First-principles data

crystal	space group	method	result
Zn$_8$AlSi$_7$Sb$_{16}$	I$\bar{4}$	HSEsol	theoretical density 5.19 g/cc; energy relative to competing phases 49 meV atom⁻¹
AgSnTe$_2$	R$\bar{3}$m	r2SCAN+rVV10	theoretical density 7.35 g/cc; energy relative to competing phases -26 meV atom⁻¹; cohesive energy per atom 3.12 eV atom⁻¹; DOS(E$_F$) 0.22 per eV per atom